Computed values

According to MACE-MPA-0 (machine-learned potential), K$_2$O (potassium monoxide) in Pnma has a bulk modulus B of 25 GPa. At the PBEsol level, TiPt$_2$Al in P4/mmm shows a lowest optical phonon frequency at Γ (imaginary shown as negative) of 80.29 cm⁻¹. At the HSE06+D3(BJ) level, Ge$_6$H$_{16}$O$_4$P$_2$ in P$\bar{1}$ shows a calculated minimum direct energy gap of 4.239 eV and a hole effective mass (harmonic mean over directions) of 1.422 m0. According to PBEsol, HgZnSSe in R3m (-1.5% biaxial strain in the (0001) plane) has a calculated band gap of 0.00 eV.